ωB97M-V//r2SCAN+rVV10 run on AlMe2Cl adsorbed on bare monoclinic ZrO2(-111), molecularly adsorbed at 0.75 per nm² (remark: not checked against measurements; counts from the monomer, though the vapour can be largely dimers) finished: adsorption energy E_ads (negative = exothermic) = -2.92 eV
transition-state theory on r2SCAN+rVV10 run on amorphous SiO2 surface with an OH density of 4.1 nm⁻², reaction O-H* + MoCl5 → O-MoCl4* + HCl at a full inhibitor layer of 1,2,4-triazole (bound by triazole + OH* → C2H2N3* + H2O; 3.4 per nm²), less one molecule per cell,, 1.45 nm² surface unit cell, gas-phase pressure of 10 Pa (remark: not checked against measurements; one patch of a glass that a learned potential made; the slab has a lower form; with estimated vibrations) finished: log₁₀ of the Arrhenius prefactor for the surface reaction starting from the adsorbed state, in s⁻¹, at 400 °C = 13.2
harmonic transition-state theory on optB88-vdW//rev-vdW-DF2 run on formation of cyclo[C(CH2CH3)(SiH2)CHCHCHCH]* and H* from cyclo[C(CH2CH3)(SiH3)CHCHCHCH]* on the Si termination of IrSi(011) (lattice constants b < a < c) (remark: the same calculation in rev-vdW-DF2 missed its lab check on barriers; a much lower path may exist; it probably has a faster way to split; only an estimate, as no saddle converged) finished: log10 of the forward rate constant in s⁻¹ at 200 °C = -2.9, log10 of the forward rate constant in s⁻¹ at 300 °C = -0.1, log10 of the forward rate constant in s⁻¹ at 400 °C = 1.9, log10(k_rev/s⁻¹) at 300 °C, per site at unit coverages = -10.2, base-10 logarithm of the reactive sticking coefficient at 300 °C = -4.9
HSE06 on r2SCAN geometries run on amorphous In-Ga-Zn-O (In:Ga:Zn = 3:1:1), Zn atom (bonded to 4 O; 3.78 Å from the defect) at interstitial H (charge -1; as a hydroxyl; nearest metals Zn at 2.3 Å, Zn at 2.4 Å, Ga at 2.5 Å, Ga at 2.6 Å and In at 2.6 Å) (remark: such values missed their lab check; a learned potential made the glass; it may ionize in a larger cell; metals trap two of the electrons, and in HSE06 such forms are almost never as stable as charge +1) finished: ⁶⁷Zn NQCC (C_Q) = 9.5 MHz
ωB97X-D3(BJ) run on gaseous SbH2I, name: dihydridoiodoantimony finished: zero-point energy EZP = 0.393 eV
optB88-vdW//rev-vdW-DF2 run on SiH3 adsorbed on Si-terminated ZrSi2(021) (axes c < a < b) (remark: the same calculation in rev-vdW-DF2 missed its lab check) finished: ΔEf [SiH4(g)/H2(g) reference] = -1.09 eV
PBEsol on HSE06 geometries run on diamond-cubic Ge [Fd-3m, no. 227], pair made of a lattice vacancy and an interstitial fluorine atom, at the measured lattice, charge -2, spin 1/2, about C1 symmetry, nucleus: Ge with 4 Ge at 2.45 to 2.49 Å, 7.57 Å from the atom with the most spin (remark: probably depends on the cell's size; sensitive to the k-mesh; the isotropic part lacks core polarization) finished: isotropic ⁷³Ge hyperfine constant = -6.38 MHz, ⁷³Ge dipolar hyperfine constant T (A∥ = a_iso + 2T) = -1.66 MHz
RPBE//rev-vdW-DF2 run on TaBr2(ads) → TaBr(ads) + Br(ads) on Al-terminated Al3Ta(110) (remark: this method puts whole depositions too far uphill) finished: reaction energy relative to isolated adsorbed species, without coadsorbate interactions = 0.24 eV
PBEsol run on rutile-type TiO2 with 1 La and 1 Sb substituted on the Ti sublattice per 8-formula-unit cell, lowest-energy configuration found, relaxed to zero stress, space group C2, parent rutile axes with a ≤ b (remark: not checked against measurements; the rutile cell is partly reconstructed; functionals give different forms of the rutile cell; undoped rutile TiO2 comes out much too soft; includes local shifts around the defects) finished: polar displacement parallel to a averaged over titanium sites = 0.005 angstrom, mean polar off-centring of titanium along the b axis = 0.005 angstrom, site-averaged Ti polar displacement δc = 0.000 angstrom
HSE06 on r2SCAN geometries run on InAs (F-43m) with S on 3.7% of the As sites (6.6×10²⁰ cm⁻³), periodic array of neutral dopants, at the undoped r2SCAN+rVV10 lattice, no spin-orbit coupling (remark: not checked against measurements) finished: valence-band shift ΔEv relative to the undoped crystal, aligned at the host cores = -0.073 eV, VBM spectral weight = 96 %, S-projected weight of the valence-band edge = 1.0 %, CBM shift upon doping, with host-core alignment = -0.161 eV, unfolded weight at the conduction band edge Ec = 96 %, CBM weight on S = 2.2 %
ωB97M-V without VV10//ωB97X-D3(BJ) run on gaseous FeCp(CO)2, name: dicarbonyl(cyclopentadienyl)iron (remark: not checked against measurements) finished: mean static electronic polarisability = 16.3 Å^3
CCSD(T)//ωB97X-D3(BJ) run on Cu⁺ + S⁻ ion-pair channel in gas-phase electron–CuS collisions (remark: not checked against measurements) finished: thermodynamic threshold energy at 0 K = 8.59 eV
r²SCAN run on Sc:Hf0.5Zr0.5O2 in the antipolar Pbca phase, 6.25 cation% Sc, with compensating V_O on 1.56% of O sites, film constrained in plane to the (111) net of the polar phase, biaxially strained by -3%, own lowest-energy orientation, alloy modeled by one Hf15Zr15Sc2O63 SQS (remark: not checked against measurements) finished: smallest pseudocubic lattice constant = 4.984 angstrom, middle pseudocubic lattice parameter = 5.036 angstrom, longest pseudocubic lattice constant = 5.184 angstrom
harmonic transition-state theory on RPBE//rev-vdW-DF2 run on reaction (MeCp)* + O* → cyclo[C(CH2)CHCHCHCH]* + OH* on Rh(211) finished: log10 of the forward rate constant in s⁻¹ at 200 °C, per site at unit coverages = -0.3, log10 of the forward rate constant in s⁻¹ at 300 °C, per site at unit coverages = 1.9, log10 of the forward rate constant in s⁻¹ at 400 °C, per site at unit coverages = 3.5, log10(k_rev/s⁻¹) at 300 °C, per site at unit coverages = 0.8
PBE0-D3(BJ) on r2SCAN+rVV10 geometries run on Si27C18O45H54 model of porous organosilicate glass (SiCOH) with two methyls for every three silicon atoms, reaction Si-CH3 + NH3 → Si-NH2 + CH4 of one molecule with one Si-CH3 bond, at one 1.84 Å bond picked for a low transition state and for a low product, with the attacked Si bonded to 3 O and 1 C, and the leaving C to 3 H and 1 Si at angles of 111°, 111° and 111° to the bond (remark: the glass is a bond-switching model) finished: calculated supercell bandgap at the Γ point prior to insertion of the molecule = 7.70 eV, calculated supercell band gap at Γ with the unreacted molecule nearby = 6.77 eV, calculated Eg(Γ) at the transition state = 4.81 eV, calculated Eg(Γ) of the product cell = 6.70 eV
r²SCAN run on Ga dangling bond (backed by three N) with added H near the interface of SiO2 on the polar faces of Al0.25Ga0.75N, in Al0.25Ga0.75N, 0.5 Å from the metal-polar Al0.25Ga0.75N(0001)/SiO2 interface (no. 1) (remark: one site in one model; the passivant doesn't stay bonded at the defect; the defect moves or rebonds away from this site; this method missed its lab check) finished: N–H separation at charge state +2 = 1.031 angstrom, N-H stretch harmonic vibrational frequency in the +2 charge state = 3334 cm⁻¹, fundamental N-H stretch frequency (anharmonic), charge state +2 = 3187 cm⁻¹, N-D stretch frequency in the harmonic approximation, charge state +2 = 2436 cm⁻¹, anharmonic stretch wavenumber of the N-D bond, charge +2 = 2357 cm⁻¹
optB88-vdW//rev-vdW-DF2 run on reaction Ru(chd)(CO)3(g) + 8 Al(CH3)3(g) → RuAl6(s) + 2 AlH(CH3)2(g) + C6H6(g) + 3 CO(g) + 20 CH3(g), chd: 1,3-cyclohexadiene (remark: this method missed its lab check, putting depositions too far uphill) finished: electronic energy of reaction = 37.02 eV, thermodynamic driving force as ΔG of reaction at 200 °C, each gas at 1 bar = 24.01 eV, thermodynamic driving force as ΔG of reaction at 300 °C, each gas at 1 bar = 21.74 eV, thermodynamic driving force as ΔG of reaction at 400 °C, each gas at 1 bar = 19.49 eV
LAK on r2SCAN geometries run on amorphous In-Ga-Zn-O (In:Ga:Zn = 10:1:1), In atom (bonded to 5 O; 3.37 Å from the defect) at an O vacancy (charge +2; the missing O was bonded to 4 In; nearest metals In at 2.3 Å, In at 2.4 Å, In at 2.4 Å, In at 2.8 Å and In at 3.4 Å) (remark: such values missed their lab check, which had only other elements; a learned potential made the glass; the sign means little, as η is near 1) finished: quadrupole coupling constant C_Q of ¹¹⁵In = 150 MHz
r2SCAN+rVV10 + transition-state theory with a kT/h prefactor run on near-interface C dangling bond (top-layer C_Si, three C–C back bonds) in model 4 of polar-face 4H-SiC/SiO2, 0.9 Å into the 4H-SiC from interface 1, the Si face, (0001), of 4H-SiC against SiO2, total charge 0, reaction: C• + H2O → C-OH + H (remark: one path at one site in one model; not checked against measurements) finished: log₁₀ of the forward reaction rate (s⁻¹) including zero-point energy at 125 °C = -12.1, log₁₀ of the forward reaction rate (s⁻¹) including zero-point energy at 400 °C = -1.6, zero-point-corrected log10 of the reverse reaction rate in s⁻¹ at 125 °C = 3.8, zero-point-corrected log10 of the reverse reaction rate in s⁻¹ at 400 °C = 7.8
RPBE//r2SCAN+rVV10 run on Si(001) 2×1 surface, H-terminated away from the reaction site, with one C atom immediately beneath the site, reaction SiH2Cl2(g) → SiH2Cl* + Cl* (dissociative adsorption) at the two atoms of one dimer (bare Si and bare Si), A = 2.36 nm² per surface cell (remark: r2SCAN+rVV10 missed its lab check on barriers) finished: surface reaction barrier from the adsorbed reactant, E_act = 0.05 eV, ΔE‡ measured from the infinitely separated reactants = 0.20 eV, reverse barrier = 1.88 eV, energetic span δE, max(Ej − Ei) with state j after state i = 0.20 eV
RPBE//rev-vdW-DF2 run on elementary step CH3CH2CH3* → CH3CH2CH2* + H* at the Al/Ir-terminated (110) surface of IrAl (remark: the reactant is unbound in this method, so this means little) finished: energy barrier for the surface reaction from the adsorbed initial state = 0.78 eV
HSE06 run on near-interface W_In plus H in an a-HfO2/a-In3GaZn2O8 stack, d_int = 3.0 Å (in a-In3GaZn2O8, from interface #1) (remark: one site in one model) finished: total spin magnetisation in charge state +2 = 0.00 μ_B
optB88-vdW on rev-vdW-DF2 geometries run on hydrogen-terminated silicon (111) surface with a single hydrogen atom on every outermost silicon atom, ordered monolayer of the alkene C12H7F17 (Si-H* + R-CH=CH2 → Si-CH2CH2R*, R = 1H,1H,2H,2H-perfluorodecyl), packing density 2.23 molecules/nm², 2 per supercell (remark: not checked against measurements) finished: SAM formation energy per molecule vs the unfunctionalized surface and gas-phase precursor (negative if exothermic) = -2.48 eV
r2SCAN+rVV10 run on F-adsorbed Ru(0001) (θ = 5.3 F/nm², initially adsorbate-free surface), reaction 1/2 F2(g) → F(surface), surface area of 0.76 nm² per cell (remark: this method missed its lab check) finished: cumulative average reaction energy up to this coverage, starting from zero = -3.33 eV, average reaction energy from 4.0 per nm² to this coverage = -3.26 eV
RPBE on r2SCAN+rVV10 geometries run on single Al atom on free-standing monolayer 1H-WS2 with one S of the top layer substituted by O (remark: not checked against measurements) finished: through-sheet diffusion barrier from above, starting at the landing site = 4.77 eV, penetration barrier from below, relative to the landing site = 4.32 eV
PBEsol run on perovskite CaTiO3 with 1 Ge for Ti in 8 formula units, stress-free, space group P-1, pseudocubic axes a ≤ b ≤ c (remark: not checked against measurements) finished: unit-cell edge length a = 3.787 angstrom, cell parameter along the b axis = 3.798 angstrom, length of lattice vector c = 3.800 angstrom, volume per formula unit = 54.64 Å^3, mean interoctahedral B–X–B bond angle = 154.3 degrees, max. cell-angle deviation from 90° = 1.0 degrees
r2SCAN + a Boltzmann size-effect model run on A15 Mo3Ge [Pm-3n], (111) top surface, current along [10-1], single crystal with fully diffuse surfaces (remark: not checked against measurements; its bulk resistivity comes from a calculation that missed its lab check) finished: film resistivity ρ at t = 5 nm, T = 295 K = 23.4 uOhm cm, film resistivity ρ at t = 10 nm, T = 295 K = 19.2 uOhm cm, film resistivity ρ at t = 20 nm, T = 295 K = 17.1 uOhm cm
r2SCAN+rVV10//rev-vdW-DF2 run on surface reaction NH(ads) → H(ads) + N(ads) on Ir(211) (remark: not checked against measurements) finished: reaction energy relative to isolated adsorbed species, without coadsorbate interactions = -0.24 eV
BEEF-vdW on rescaled rev-vdW-DF2 geometries run on F diffusion into the Al(111) surface, 2.0 × 10¹⁴ F atoms/cm², from the preferred adsorption site to the preferred site up to 2.15 Å below the surface (remark: not checked against measurements; has an imaginary mode, so a lower structure may lie near) finished: effective barrier for the overall process, ZPE not included = 2.05 eV
transition-state theory on HSE06//r2SCAN+rVV10 with r2SCAN+rVV10's prefactor run on one adsorbed Co atom on the bare (110) surface of GaAs (remark: the same calculation in r2SCAN+rVV10 missed its lab check on barriers; it lies within the top layers, so is no ordinary adatom; assumes that the spin changes freely along the path) finished: per-path rate constant for hopping in the direction with the second-lowest barrier at 25 °C = 0.37 s⁻¹, per-path rate constant for hopping in the direction with the second-lowest barrier at 100 °C = 160 s⁻¹, per-path rate constant for hopping in the direction with the second-lowest barrier at 250 °C = 150000 s⁻¹, per-path rate constant for hopping in the direction with the second-lowest barrier at 400 °C = 7e+06 s⁻¹
HSE06 on r2SCAN+rVV10 geometries run on Mg-doped monoclinic Hf0.5Zr0.5O2 (P21/c) with Mg on 3.12% of cation sites and charge-compensating vacancies on 1.56% of O sites, film constrained in plane to the (111) net of the polar phase, biaxially strained by 0%, own lowest-energy orientation, alloy modeled by one Zr16Hf15MgO63 SQS (remark: not checked against measurements; the monoclinic phase is strongly distorted) finished: energy referenced to the polar Pca21 film = 15.8 meV per formula unit
vdW-DF2 run on atomic F adsorbed on Co(0001), with a full layer of H in fcc hollows, coverage 1.19 per nm², reacted: HF (with H from the surface, unbound) (remark: not checked against measurements; other products may be lower) finished: adsorption energy with surface reaction, referenced to the gas-phase molecule (exothermic negative) = -3.49 eV